First-principles data

Compound & Space group & Method & Mean atomic volume [A^3/atom] \\
\hline
LaNi2In & Pmma & MACE-MPA-0 (machine-learned potential) & 19.6 \\